Calculated properties

According to DFT (r2SCAN), orthorhombic F9 Ge1 N1 O1 Ti1 (P212121, #19) has an average volume per atom of 13.5 Å3/atom. According to r2SCAN+U, triclinic lithium nickel oxide Li5Ni6O9 (P1, #1) has a formation energy of -1.49 eV/atom.